Simulation summary

crystal; symmetry; system; method; remark; result
TiSi; Cmmm, orthorhombic; (0 1 0)-oriented surface, 8.4 Å thick film; DFT (PBE); -; density of states within about 0.2 eV of the Fermi level 0.898 states/eV per atom
Ni₂B; I4/mcm, tetragonal; -; WC; -; density of states within about 0.2 eV of the Fermi level 0.603 states/eV per atom
MnP-type ZrTe; -; -; rVV10; -; density of states within about 0.2 eV of the Fermi level 0.426 states/eV per atom
tetragonal SnP; -; (1 0 0)-oriented surface, 11.6 Å thick film; PW91; doubtful; density of states within about 0.2 eV of the Fermi level 0.295 states/eV per atom
NbTaHfC₃; P3m1, trigonal; (11-20)-oriented surface, 8.0 Å thick film; DFT (r2SCAN); -; density of states within about 0.2 eV of the Fermi level 0.328 states/eV per atom
NbTiO₄; Cmmm, orthorhombic; (1 0 0)-oriented surface, 13.4 Å thick film; DFT (PBE); -; density of states within about 0.2 eV of the Fermi level 0.500 states/eV per atom
FeCoNi2; Pmmm; (110) surface, 8.0 Å film; DFT (LDA); -; "density of states within about 0.2 eV of the Fermi level 0.970 states/eV per atom; spin polarisation near the Fermi level -61.88 %; largest spin moment on one atom 2.726 μB"
Ti₂NO; R-3m, rhombohedral; (11-20)-oriented surface, 9.0 Å thick film; DFT (PBEsol); -; density of states within about 0.2 eV of the Fermi level 0.691 states/eV per atom
WReCo2P2; Pmn21; (100) surface, 7.6 Å film; DFT (PBEsol); doubtful: the average over energy may be far from the value at the Fermi level itself, and can even change the other way; density of states within about 0.2 eV of the Fermi level 0.942 states/eV per atom
K₂Ge₂CS; P3m1, trigonal; (11-20)-oriented surface, 5.2 Å thick film; PBE+D3(BJ); -; density of states within about 0.2 eV of the Fermi level 0.215 states/eV per atom
AgAu; R-3m, rhombohedral; (10-11)-oriented surface, 7.5 Å thick film; DFT (PBEsol); -; density of states within about 0.2 eV of the Fermi level 0.289 states/eV per atom
NiCuAl2; Cm; (010) surface, 5.8 Å film; BLYP; -; density of states within about 0.2 eV of the Fermi level 0.475 states/eV per atom
K2PtCl6-type WRb₂Cl₆; -; -; DFT (PBE); -; density of states within about 0.2 eV of the Fermi level 1.174 states/eV per atom
NiPtFeMo; P4mm, tetragonal; (1 1 0)-oriented surface, 7.6 Å thick film; DFT (PBE); -; "density of states within about 0.2 eV of the Fermi level 0.932 states/eV per atom; spin polarisation near the Fermi level -35.03 %; largest spin moment on one atom 2.992 μB"
Mo₅W₂; C2/m, monoclinic; (1 1 0)-oriented surface, 13.0 Å thick film; DFT (PBE); -; density of states within about 0.2 eV of the Fermi level 0.737 states/eV per atom
Sn; Ia-3; -; DFT (PBE); -; density of states within about 0.2 eV of the Fermi level 0.308 states/eV per atom